Calculated properties

- A-type lanthanum(III) oxide, yttrium replacing lanthanum, charge -1, spin 1/2, about Cs symmetry, nucleus: La with 7 O at 2.30 to 2.76 Å, 6.74 Å from the atom with the most spin: r²SCAN on HSE06 geometries (remark: hardly checked against measurements for such a metal; the defect's images may have set the spin's place; the orbital term is left out, and may be large; the isotropic part lacks core polarization) isotropic ¹³⁹La hyperfine coupling a 15.7 MHz, axial ¹³⁹La hyperfine coupling b (A∥ = a + 2b) 0.19 MHz